According to r2SCAN with HSE06 band edges, Co substituting for Zr (Co_Zr) in triclinic Mg4 N4 Zr1 (No. 2) has a 0–0 transition energy for hole capture starting from charge state -1 of 1.64 eV, a reorganization energy for hole capture by the q = -1 defect of 0.56 eV, an average phonon energy for hole capture in charge state -1 of 56 meV, a lower bound on the Huang–Rhys factor S for hole capture in charge state -1 of 10.1, a classical NMP hole-capture barrier (initial charge state -1) of 0.52 eV and a PL peak position for radiative hole capture by the -1 charge state of 1.08 eV.
At the r2SCAN with HSE06 band edges level, Ta vacancy in NaTa3O8 (Ibam) (site 8j at 0.24 0.26 0, in the growth that favours it most) (remark: further charges may be stable) shows an energy of formation for net charge +3 with the electron chemical potential at the VBM of 2.37 eV, an energy of formation for net charge +2 with the electron chemical potential at the VBM of 3.36 eV, an energy of formation for net charge +1 with the electron chemical potential at the VBM of 4.95 eV, an energy of formation for net charge 0 with the electron chemical potential at the VBM of 6.42 eV, an energy of formation for net charge -1 with the electron chemical potential at the VBM of 8.33 eV and an energy of formation for net charge -2 with the electron chemical potential at the VBM of 10.99 eV.
At the HSE06 level, a (10-10) slab of A-lanthanum oxide (terminated by a half layer of O, with LaO beneath, from the bulk band edges) shows a VBM depth below vacuum of 5.56 eV.
At the r²SCAN level, the (100) surface of A15 Nb3Ga (Pm-3n) (ending in Nb2Ga over Nb and, on the other side, ending in Nb over Nb2Ga) shows a γ_avg of 2.16 J m-2 and an average isotropic surface stress (positive = tensile) of 2.5 N/m.
At the r2SCAN with HSE06 band edges level, Li in an interstitial position (Li_i) in type-II clathrate germanium (No. 227) shows a transition level ε(+/0) measured from the VBM of 1.40 eV and a transition level ε(+/0) measured down from the CBM of 0.02 eV.
At the HSE06 level, Al substituting for Ge next to P substituting for Ge (Al_Ge–P_Ge) in hexagonal germanium dioxide shows a complex binding energy (positive = bound) for (Al_Ge-P_Ge)⁺ formed from Al_Ge⁰ + P_Ge⁺ of 0.43 eV and a complex binding energy (positive = bound) for (Al_Ge-P_Ge)⁰ formed from Al_Ge⁻ + P_Ge⁺ of 1.05 eV.
At the HSE06 level, an In substitutional next to H in an interstitial position (In_Si–H_i) in diamond cubic silicon (No. 227) (remark: shallow levels aren't counted) shows an only stable defect charge of 0 e.
At the r2SCAN with HSE06 band edges level, Co substituting for Mg (Co_Mg) in rhombohedral Ba2 C6 Mg1 N6 O6 (No. 148) shows a spectral width of the emission at room temperature (e⁻ capture, initial q = +1) of 0.67 eV.
According to r2SCAN with HSE06 band edges, La substituting for Sr (La_Sr) in scheelite-type strontium molybdate (at the allowed chemical potentials that minimize its formation energy) (remark: further charges may be stable) has a formation energy (E_F = E_g/2) of -1.39 eV.
At the r²SCAN level, the (Al_Pd + Pd_Al) defect complex in cubic Al1 Pd1 (No. 198) (charge: 0) shows a site-exchange energy for two neighboring atoms of 2.54 eV.
In experiments on Y2O3 (Ia-3), the electron affinity is 1.84 eV. At the r²SCAN level, a (111) slab of cubic yttrium oxide (No. 206) (terminated by 3 O, with 3 O and 3 O beneath, from the bulk band edges) shows an electron affinity of 1.51 eV.
According to r2SCAN with HSE06 band edges, vanadium substituting for Zn in tetragonal Be1 Se2 Zn1 (No. 122) has a transition level ε(+/0) measured from the VBM of 1.47 eV, a transition level ε(+/0) measured down from the CBM of 2.14 eV, a transition level ε(0/-) measured from the VBM of 3.17 eV, a transition level ε(0/-) measured down from the CBM of 0.44 eV, a transition level ε(-/2-) measured from the VBM of 3.56 eV and a transition level ε(-/2-) measured down from the CBM of 0.05 eV.
According to r2SCAN with HSE06 band edges, H in an interstitial position (H_i) in tetragonal lanthanum arsenate (No. 88) (at the allowed chemical potentials that minimize its formation energy) has a formation energy (E_F = E_g/2) of 1.10 eV.
According to r²SCAN, a (101) slab of tetragonal Fe8 N1 (No. 139) (terminated by a half layer of N, with 3 Fe beneath) has a WF of 5.02 eV.
At the r²SCAN level, the random-alloy phase of (La0.125Gd0.875)2O3 (No. 164) shows a site-averaged size of the atomic-sphere spin moment on gadolinium of 6.84 μB.
According to r2SCAN+U, a (111) slab of monoclinic Mg5 Ni1 O6 (No. 12) (Mg2O2-terminated, with MgNiO2 beneath) has an occupied surface-state energy referenced to the valence band top of 0.45 eV, a depth of empty surface states below the conduction band minimum of 0.97 eV and a half the trace of the surface stress tensor (tensile positive) of 1.6 N/m.